At the PBEsol + Landauer transport level, Mn substituting for Al at the Σ3 (112)[1-10] symmetric tilt grain boundary in CsCl-type RuAl (2.29 solute atoms per nm²) (remark: the same calculation in r2SCAN missed its lab check on pure metals' clean boundaries; what a magnetic solute adds depends strongly on the functional; the functionals differ on the solute's moment; may not be converged) shows a spin-up RA product of 2.09 fΩ m² and a spin-down RA product of 1.59 fΩ m².
According to LDA + Landauer transport, fcc Cu Σ5 (210)[001] symmetric tilt grain boundary with Mn segregant (on Cu sites, solute coverage 3.5 atoms/nm²) (remark: the same calculation in r2SCAN missed its lab check on pure metals' clean boundaries; what a magnetic solute adds depends strongly on the functional; may not be converged) has a spin-up RA product of 0.351 fΩ m² and a spin-down RA product of 0.854 fΩ m².